- α-Al2O3 (0001), clean surface, top Al atom (originally bonded to 3 O) carrying 3 Cl and 2 CH3CN (the surface has 3 H on its O atoms), surface area of 1.37 nm² per cell: r²SCAN+rVV10 (remark: a state may be metastable; crowded by its periodic images) Bader charge of the Al atom 2.54 e, total Bader charge of the ligands -2.53 e, outward displacement of the Al atom 3.13 Å, number of the Al atom's remaining bonds to the surface 0